{"formula": "solid Al(C11H24N3)3 (C11H24N3 has SMILES CCN(CC)C(=NC(C)C)[N-]C(C)C)", "case": "molecular crystal, space group C2/c, 2 formula units per primitive cell, hypothetical packing copied from the In analogue", "xc": "rev-vdW-DF2", "density [g/cm³]": 1.086, "lattice constant along the unique axis [Å]": 12.061}
{"formula": "4H-silicon carbide", "sg": "No. 186", "case": "erbium at the silicon position, 4H polytype, quasi-cubic (k) Si site, charge -1", "xc": "HSE06 (partly with r2SCAN force constants) + T-matrix", "remark": "not checked against measurements; the defect's scattering is probably a little low; a weak resonance can come from the cell's size; from a small supercell, whose images affect the defect strongly", "resonant phonon-scattering frequency [THz]": 3.0}
{"formula": "Al(CH2CHCH2)(C2H5) adsorbed on Al/Ni-terminated NiAl(110)", "xc": "r2SCAN+rVV10//rev-vdW-DF2", "remark": "the same calculation in rev-vdW-DF2 missed its lab check", "formation energy (against Al(s), CH4(g) and H2(g)) [eV]": 3.64}
{"formula": "MoF6 adsorption complex on clean Ti(0001)", "case": "coverage 0.84 per nm², reacted: split into MoF2 (on Ti) and 4 × F (on Ti), 4 Mo-F bonds opened", "xc": "r2SCAN+rVV10", "remark": "this method missed its lab check; the slab's magnetism is unchecked; the slab's magnetism is probably much exaggerated; other products may be lower", "reactive adsorption energy from the gas (negative if exothermic) [eV]": -13.11}
{"formula": "Pd5HgP", "sg": "No. 123", "xc": "r2SCAN meta-GGA", "lattice constant a [Å]": 3.946, "lattice constant c [Å]": 7.038}
{"formula": "second transition state in the aqueous oxidation of the Si-Si bond of Si(SiH3)2(OH)-SiH3 (a cluster model of silicon) by peracetic acid", "case": "3 further explicit waters, etchant at 1 mol/L, multistep oxidation; at this point: Si-O forms, Si-Si breaks and O-O breaks", "xc": "B3LYP-D4/C-PCM", "Si-Si distance (bond to the leaving group) [Å]": 2.420, "magnitude of the imaginary frequency [cm-1]": 288}
{"formula": "amorphous form of InGaZnO4", "case": "Ga atom (with a share of the trapped electrons; neighbours O at 1.87, 1.88 and 1.93 Å; nearest metal In at 2.66 Å; 2.78 Å from the defect) at interstitial H (charge -1; as a hydroxyl; nearest metals Zn at 2.4 Å, Zn at 2.4 Å, Zn at 2.5 Å, In at 2.7 Å and Ga at 2.8 Å)", "xc": "r2SCAN ΔSCF", "remark": "not checked against measurements; a learned potential made the glass; metals trap two of the electrons, and in HSE06 such forms are almost never as stable as charge +1; includes a lasting rearrangement of the glass; without the cell's charged background, about 0.2 eV higher per unit of positive charge", "core-level Ga 2p binding-energy shift (relative to its element's mean in the defect-free film) [eV]": -0.19}
{"formula": "CuAl2-type dimolybdenum boride", "case": "r2SCAN structure", "xc": "HSE06 + Boltzmann transport with a constant relaxation time", "remark": "the same calculation in r2SCAN missed its lab check on Hall coefficients for a constant mean free path; the lattice has imaginary phonons at 295 K in one or more functionals", "ordinary weak-field Hall coefficient at 295 K (negative if electron-like) (field along a) [×10⁻¹⁰ m³/C]": -3.15, "ordinary weak-field Hall coefficient at 295 K (negative if electron-like) (field along c) [×10⁻¹⁰ m³/C]": -1.74, "ordinary weak-field Hall coefficient at 295 K (negative if electron-like) (averaged over directions) [×10⁻¹⁰ m³/C]": -2.68}
{"formula": "clean silicon (001) 2×1 surface with SB steps of the rebonded type", "case": "reaction SiH3Cl(g) → SiH2Cl* + H* (dissociative adsorption) at two neighbouring rebonded atoms at a step's foot (bare Si and bare Si), 4.73 nm² cell", "xc": "RPBE//r2SCAN+rVV10", "remark": "not checked against measurements; the steps were kept buckled, though a level form with spins is lower in some methods", "adsorption energy before reaction (negative if bound) [eV]": 0.09}
{"formula": "atomic hydrogen incorporated interstitially just below the Si-terminated (111) facet of CoSi2", "case": "2.0 H atoms/nm², most stable site 2.58 to 5.16 Å deep", "xc": "rev-vdW-DF2", "height of H above the clean surface's top atoms [Å]": -4.72, "distance from H to the nearest Co [Å]": 1.47, "Bader charge of H [e]": -0.25}
{"formula": "gaseous B(vinyl)", "case": "name: vinylboron", "xc": "B2GP-PLYP-D3(BJ)//ωB97X-D3(BJ)", "remark": "not checked against measurements", "vertical ionization energy [eV]": 8.47, "adiabatic ionization energy [eV]": 8.35, "vertical electron affinity [eV]": 0.23, "adiabatic electron affinity [eV]": 0.60, "anion vertical detachment energy [eV]": 0.76}
{"formula": "InP(110) slab, initially bare, with H surface coverage of 8.2 atoms per square nanometre", "case": "reaction 1/2 H2(g) → H(surface), 1.47 nm² cell", "xc": "RPA@PBEsol//r2SCAN+rVV10", "remark": "r2SCAN+rVV10 missed its lab check on metals", "mean reaction energy (from zero up to this coverage) [eV]": -0.15}
{"formula": "Si(CH3)2(OH)–CH3 + F⁻(aq) (Si–C cleavage, low-k OSG cluster model)", "case": "3 further explicit waters, etchant at 1 mol/L, direct path with no adduct", "xc": "r2SCAN-D4/SMD//B3LYP-D4", "remark": "this method missed its lab check; the change with temperature is unreliable", "log10 of the Eyring rate per bond in s⁻¹ (80 °C, 1 mol/L of etchant)": -12.7}
{"formula": "HfSiO4", "sg": "I41/amd", "case": "Si on Hf's site, charge -1, C1 symmetry", "xc": "RPBE at r2SCAN's lattice", "mean distance from Si to 3 O neighbours (for the defect's Si) [Å]": 1.821}
{"formula": "regular Si-O bond near the interface of HfO2/SiO2 on Si0.75Ge0.25(001) strained to Si", "case": "0.5 Å into the amorphous SiO2 from interface 1, the upper (001) face of Si0.75Ge0.25 against SiO2, total charge 0, reaction: Si-O + NH3 → Si-NH2 + H-O", "xc": "HSE06 hybrid DFT", "remark": "one path at one site in one model; may include a change elsewhere in the stack; the products have a lower arrangement; not checked against measurements", "reverse barrier [eV]": 0.60, "reaction energy (final less initial state) [eV]": 2.49}
{"formula": "monoclinic (P21/c) ZrO2 with Ga on 6.25% of the cation sites and V on 6.25% of the cation sites", "case": "stress-free, one quasi-random Zr28Ga2V2O64 cell", "xc": "HSE06 hybrid DFT", "remark": "not checked against measurements", "computed band gap (counting any defect levels) [eV]": 3.69}
{"formula": "wurtzite aluminum nitride", "sg": "No. 186", "case": "defect pair of a missing aluminum atom and beryllium at the aluminum position, net spin 1 μB at charge +1 and 0 μB at charge 0, in a metastable form at charge +1", "xc": "HISS", "remark": "the same atoms are lower as another defect; may be a broken-symmetry spin state; the spin is unsure; such values missed their lab check", "emission width at 0 K (electron capture at charge +1) [eV]": 0.52}
{"formula": "wurtzite-type GaN with magnesium substituted on 25% and tin on 25% of the cation sites", "case": "stress-free, one quasi-random Ga24Mg12Sn12N48 cell, single domain", "xc": "r2SCAN meta-GGA", "remark": "not checked against measurements", "elastic constant C11 [GPa]": 275, "elastic constant C12 [GPa]": 111, "elastic constant C13 [GPa]": 88, "elastic constant C33 [GPa]": 282, "elastic constant C44 [GPa]": 75}
{"formula": "bare ruthenium(0001)", "case": "reaction RuCpEt(CO)2 → C9H9O2Ru* + H* (by C-H scission; RuCpEt(CO)2 = dicarbonyl(cyclopentadienyl)(ethyl)ruthenium), 1.01 nm² cell", "xc": "r2SCAN+rVV10", "remark": "this method missed its lab check on barriers; a lower path may exist", "activation barrier (from the adsorbed state) [eV]": 0.19, "transition-state energy (relative to the separated reactants) [eV]": -3.04}
{"formula": "the gas-phase reaction Nb((CH3)3CN)(N(CH3)2)3 → Nb((CH3)3CN)(N(CH3)2)2 + N(CH3)2", "xc": "rev-vdW-DF2//PBE0-D3(BJ)", "remark": "not checked against measurements", "reaction enthalpy at 298 K [kJ/mol]": 343.0}
{"formula": "vacuum-separated ZrO2 (110) slab containing 6 cation planes and constructed from the tetragonal structure (space group P42/nmc)", "case": "indexed on a 3.6 × 3.6 × 5.2 Å cell, with 1 HCl taken up on each face per 26 Å² cell", "xc": "PBEsol on r2SCAN+rVV10 geometries", "remark": "not checked against measurements; the film left that phase as it relaxed, and what it became depends on the search; sensitive to the arrangement of H", "magnitude of the difference between its faces' vacuum levels [eV]": 0.00}
{"formula": "KAu4In6", "sg": "P-6m2", "case": "r2SCAN structure", "xc": "r2SCAN + Boltzmann transport with a constant relaxation time", "remark": "this method missed its lab check on Hall coefficients for a constant mean free path", "ordinary weak-field Hall coefficient at 295 K (negative if electron-like) (field along a) [×10⁻¹⁰ m³/C]": 1.96, "ordinary weak-field Hall coefficient at 295 K (negative if electron-like) (field along c) [×10⁻¹⁰ m³/C]": 7.13, "ordinary weak-field Hall coefficient at 295 K (negative if electron-like) (averaged over directions) [×10⁻¹⁰ m³/C]": 3.69}
{"formula": "bare copper(100)", "case": "HfCl4 adsorbed, 1.01 nm² cell", "xc": "transition-state theory on r2SCAN+rVV10", "Arrhenius activation energy of molecular desorption (250 °C) [eV]": 1.60, "log10 of the prefactor of molecular desorption in s⁻¹ (250 °C)": 17.0, "log10 of the rate constant of molecular desorption in s⁻¹ (150 °C)": -2.1, "log10 of the rate constant of molecular desorption in s⁻¹ (250 °C)": 1.6, "log10 of the rate constant of molecular desorption in s⁻¹ (350 °C)": 4.1, "log10 of the rate constant of molecular desorption in s⁻¹ (450 °C)": 5.8}
{"formula": "hexagonal gallium(III) nitride", "case": "germanium at the nitrogen position, charge +2, spin 3/2, about C3v symmetry, nucleus: Ga with 4 N at 1.92 to 1.96 Å, 5.0 Å from the atom with the most spin, mean of 6 alike", "xc": "HSE06 hybrid DFT", "remark": "the sign means little, as η is near 1", "quadrupole coupling eQVzz/h of ⁶⁹Ga [MHz]": -11.4, "field-gradient asymmetry η": 0.94}
{"formula": "a-SiO2 (4.1 OH/nm²)", "case": "band of the antisymmetric deformation of CH3 bonded to N (4 modes per cell) at the reacting site after the step O-H* + SiMe3(NMe2) → O-SiMe2(NMe2)* + CH4, 1.5 nm² cell", "xc": "rev-vdW-DF2", "remark": "not checked against measurements; one small patch, and a learned potential made the glass; the product may have lower forms", "infrared intensity (per cell, field normal to the surface) [km/mol]": 7.5}
{"formula": "GaN:Be (P6_3mc, N_Be = 9.2×10²⁰ cm⁻³, substitutional on 2.08% of the Ga sublattice)", "case": "periodic array of neutral dopants, at the undoped r2SCAN lattice, no spin-orbit coupling", "xc": "LAK on r2SCAN geometries", "remark": "not checked against measurements", "Fermi level below the valence band edge (undoped host with as many holes in rigid bands) [eV]": 0.133, "density of states at the Fermi level (undoped host with as many holes in rigid bands) [per eV per cm³]": 1.1e+22}
{"formula": "gas-phase reaction Ru(C2H5)Cp(CO)2 + Si(OH)(NH2)3 → Ru(OSi(NH2)3)Cp(CO)2 + C2H6", "case": "second reactant: a molecular model of a silanol on nitride; surface modeled: silicon nitride", "xc": "PW6B95-D3(BJ)//ωB97X-D3(BJ)", "remark": "not checked against measurements", "activation enthalpy at 298 K (from separated reactants, singlet path) [kJ/mol]": 196.5}
{"formula": "bare TiN(100)", "case": "ordered monolayer of the carboxylic acid C13H10O2 (R-COOH → RCOO* + ½ H2, R = biphenyl-4-yl), 3.74 molecules per nm², 1 per cell", "xc": "rev-vdW-DF2", "remark": "this kind of calculation missed its lab check; such tilts were far too large", "tilt of the tails from the surface normal [degrees]": 24}
{"formula": "RP-phase Ca3Ti2O7", "case": "stress-free, space group Cmc21, the ideal Ruddlesden-Popper cell's axes a ≤ b, single domain at 0 K and fixed strain", "xc": "GGA-PBEsol", "remark": "the same calculation in r2SCAN+rVV10 missed its lab check; the cell is polar, so this may be a frozen ferroelectric's response", "static permittivity along a": 90.6, "static permittivity along b": 90.6, "static permittivity along c": 26.6}
{"formula": "vacant O site near the interface of the Hf0.5Zr0.5O2/SiO2 stack on the (001) face of Si", "case": "0.4 Å into the amorphous SiO2 from interface 3, the second interface of SiO2 with Hf0.5Zr0.5O2, at a site bonded to 1 Hf + 1 Si + 1 Zr", "xc": "HISS", "remark": "one site in one model; a metastable level in HSE06; not converged with the cell's size; the same calculation in HSE06 missed its lab check", "transition level above valence band of Si (+2/+1) [eV]": 1.08}
{"formula": "Mo adatom at a close-packed step on Mo(110) with Sn at alternate step-edge sites", "xc": "transition-state theory on r2SCAN+rVV10", "remark": "this method missed its lab check on barriers; the adatom is metastable, as it's lower once it enters or rearranges the surface; the slab's magnetism may be an artefact; the added element's arrangement is assumed", "rate per path of descending the step by a hop (25 °C) [s⁻¹]": 1.2e-20, "rate per path of descending the step by a hop (100 °C) [s⁻¹]": 4.3e-14, "rate per path of descending the step by a hop (250 °C) [s⁻¹]": 1.3e-06, "rate per path of descending the step by a hop (400 °C) [s⁻¹]": 0.018}
{"formula": "Si(NH2)F2-NH2 in water", "case": "before any attack on the bond shown by the dash", "xc": "ωB97M-V/SMD//B3LYP-D4", "Si-N Wiberg bond order (bond to the leaving group)": 0.88, "intrinsic atomic orbital charge on the central Si [e]": 1.96, "intrinsic atomic orbital charge on the leaving N [e]": -1.07, "HOMO energy [eV]": -10.347, "LUMO energy (may be a diffuse state) [eV]": 0.839}